Calculated properties

crystal & symmetry & system & method & remark & result \\
\hline
Pd6Pt3Sn & P21/m & neutral Pt vacancy, site 2e at 0.95 0.25 0.6, Pt-rich & r2SCAN meta-GGA & ends as Sn on Pt's site beside a vacancy of Sn & formation energy 0.13 eV \\
WSF4 & Pca21 & - & r2SCAN+rVV10 & - & formation energy -2.37 eV per atom \\